HSE06+D3 gives tellurobismuthite (dibismuth tritelluride) a lattice constant a of 4.381 Å, a lattice constant c of 31.10 Å, a density of 7.719 g/cm³, a mean distance to the nearest neighbour of 3.086 Å, a shortest distance from Te to its first shell of neighbours of 3.047 Å and a longest distance from Te to its first shell of neighbours of 3.243 Å. Experimentally, Bi2Te3 (R-3m) has a = 4.38, c = 30.45 Å (tetradymite, 298 K) and a density of 7.73 g/cm³ (tetradymite).

SevenNet-0 (machine-learned potential) gives CoPt2Ni8 (space group C2/m) a lowest optical phonon at the zone centre (negative if imaginary) of 87.29 cm⁻¹.

r²SCAN gives orthorhombic ZnGeN2 (space group Pna21) (+2.25% uniaxial strain along [100], other dimensions held) a calculated smallest direct gap of 2.156 eV. When unstrained ZnGeN2 (Pna21) is measured, the band gap is 3.4 eV (direct).

HSE06 predicts that tetragonal GePtSn₂Sr (space group #107) has a calculated band gap of 0.0 eV.

AK13 predicts that Ga2AlB2As5 (space group Cm) (+1% biaxial strain in the (010) plane, other dimensions held) has a mean electron mass of 0.27 m_e.

PBEsol gives AuAlTeSe (space group P4mm) (at 4 GPa) a density of states within about 0.2 eV of the Fermi level of 0.231 states/eV per atom.

r²SCAN predicts that SrOs2O6 (space group P63/mcm) has a bulk modulus of 104 GPa.

PBEsol predicts that tetragonal Ni₂Si₂V (space group #139) has a lowest optical phonon at the zone centre (negative if imaginary) of 158.5 cm⁻¹.

PET-MAD-S 1.6 (machine-learned potential) predicts that tetragonal MgSbSr (space group #139) (remark: without LO-TO splitting) has a top optical phonon of 230 cm-1.

HSE06@PBE gives orthorhombic MgO₂Sn (space group #31) (with the lattice vectors of CdSnO₂) a calculated smallest direct gap of 3.284 eV.

BEEF-vdW gives tetragonal vanadium(II) oxide (VO) (space group #119) a largest spin moment on one atom of 1.850 μB.

MACE-MPA-0 (machine-learned potential) gives tetragonal N₂PU₂ (space group #139) a bulk modulus of 113 GPa.

DD-r2SCANH gives rhombohedral GaO₃Sb (space group #160) a calculated smallest direct gap of 5.371 eV.

MACE-MPA-0+D3(BJ) (machine-learned potential) gives monoclinic Na₂O₃U (space group #12) a volume of 14 Å³/atom.

PBEsol predicts that tetragonal Be₁₂Ta (space group #139) has an energy of formation of -0.1 eV/atom.

PBEsol gives tetragonal Na₂PbSe₄Si (space group #121) an energy of formation of -0.6 eV/atom.